Computed values

Crystal & Theory & Remark & Result \\
\hline
Sr single atom + 21.8° 5/7 tilt GB (N-N bonds) in free-standing h-BN monolayer & rev-vdW-DF2 on r2SCAN+rVV10 geometries & not checked against measurements & barrier to pass through the sheet from where it lands (from above) 4.38 eV; barrier to pass through the sheet from where it lands (from below) 5.19 eV \\
one Zr atom on free-standing pristine monolayer InSe & RPBE on r2SCAN+rVV10 geometries & not checked against measurements; may not be converged; a trap on the path costs more to leave; the highest hop lies on one face, not in the crossing; this method shows no barrier at that structure & barrier to pass through the sheet from where it lands -0.11 eV \\
one Br atom on suspended 1H-WS2 monolayer with a closest-spaced top–bottom pair of S vacancies & RPBE-D3(0) on r2SCAN+rVV10 geometries & r2SCAN+rVV10 missed the one such barrier measured; bonds of the sheet break open; new bonds form within the sheet; an electronic state is unsure; the atom probably desorbs more easily than it passes; partly strain, at r2SCAN+rVV10's lattice constant & barrier to pass through the sheet from where it lands 4.87 eV \\
one V atom on free-standing monolayer 1H-MoS2 with Nb in place of one Mo & RPBE on r2SCAN+rVV10 geometries & not checked against measurements; assumes that the spin changes freely & barrier to pass through the sheet from where it lands 3.52 eV \\
one V atom on a free-standing 1H-MoSe2 sheet with an isolated Mo vacancy & rev-vdW-DF2 on r2SCAN+rVV10 geometries & not checked against measurements; a trap on the path costs more to leave; leaving the opening costs more & barrier to pass through the sheet from where it lands 0.00 eV \\
one Hf atom on free-standing monolayer 1H-WSe2 with O in place of one Se of the upper face & rev-vdW-DF2 on r2SCAN+rVV10 geometries & not checked against measurements; the top is a crossing of two electronic states; a trap on the path costs more to leave; from below, a trap on the path costs more to leave; the highest hop lies on one face, not in the crossing & barrier to pass through the sheet from where it lands (from above) 2.21 eV; barrier to pass through the sheet from where it lands (from below) 0.20 eV \\
one Se atom on free-standing graphene with a six-atom hole (one ring) whose 6 rim atoms each carry one H & r2SCAN+rVV10 & r2SCAN+rVV10 missed the one such barrier measured; the atom probably desorbs more easily than it passes & barrier to pass through the sheet from where it lands 1.23 eV \\
lone chromium (Cr) atom on free-standing pristine monolayer 1H-MoS2, lattice stretched 6% in both in-plane directions & RPBE on r2SCAN+rVV10 geometries & not checked against measurements; assumes that the spin changes freely & barrier to pass through the sheet from where it lands 0.94 eV \\
Re single atom + 21.8° 5/7 tilt GB (N-N bonds) in free-standing h-BN monolayer & HSE06+rVV10 on r2SCAN+rVV10 geometries & not checked against measurements; the saddle is unconfirmed; a trap on the path costs more to leave; from below, a trap on the path costs more to leave; assumes that the spin changes freely & barrier to pass through the sheet from where it lands (from above) 1.54 eV; barrier to pass through the sheet from where it lands (from below) 1.33 eV \\
one Ga atom on free-standing monolayer 1H-WSe2 with O in place of one Se of the upper face & r2SCAN+rVV10 & not checked against measurements & barrier to pass through the sheet from where it lands (from above) 3.85 eV; barrier to pass through the sheet from where it lands (from below) 3.33 eV \\
single Ca atom on freestanding monolayer 1H-MoS2 with a top-and-bottom S pair both substituted by O & RPBE on r2SCAN+rVV10 geometries & not checked against measurements; assumes that the spin changes freely & barrier to pass through the sheet from where it lands 5.72 eV \\
single Cd atom on freestanding 1T-HfSe2 monolayer with one Se vacancy in the top Se layer & rev-vdW-DF2 on r2SCAN+rVV10 geometries & not checked against measurements; assumes that the spin changes freely & barrier to pass through the sheet from where it lands (from above) 2.92 eV; barrier to pass through the sheet from where it lands (from below) 2.04 eV \\
one Pt adatom on free-standing monolayer 1H-MoS2 with a 21.8° pentagon-heptagon tilt boundary containing S-S bonds & HSE06+rVV10 on r2SCAN+rVV10 geometries & not checked against measurements; a trap on the path costs more to leave; leaving the opening costs more & barrier to pass through the sheet from where it lands 1.07 eV \\
single Re atom on freestanding 1T-PtS2 monolayer with two S vacancies at nearest sites on opposite faces & rev-vdW-DF2 on r2SCAN+rVV10 geometries & not checked against measurements; may not be converged; the empty opening is metastable; a trap on the path costs more to leave & barrier to pass through the sheet from where it lands 0.54 eV \\
one Y atom on substrate-free monolayer 1H-MoTe2 with an isolated O_Te point defect in the top Te sublayer & r2SCAN+rVV10 & not checked against measurements; a trap on the path costs more to leave; from below, a trap on the path costs more to leave; assumes that the spin changes freely & barrier to pass through the sheet from where it lands (from above) 2.28 eV; barrier to pass through the sheet from where it lands (from below) 0.43 eV \\
one Pb atom on substrate-free monolayer 1H-WSe2 with a W-centred vacancy including three of its first-shell Se atoms (cut from the top face) & r2SCAN+rVV10 & not checked against measurements; leaving the opening costs more & barrier to pass through the sheet from where it lands (from above) 1.25 eV; barrier to pass through the sheet from where it lands (from below) 1.26 eV; barrier to pass through the sheet from its deepest site 1.27 eV \\